First-principles data

DD-PBE0 predicts that substitutional N at the O site in amorphous InGaZnO₄ (mean over sites) (remark: a learned potential made the glass; not checked against measurements, and a related check on crystals missed) has a transition level below conduction band (+1/-1) of 1.34 eV and a transition level above valence band (+1/-1) of 2.09 eV.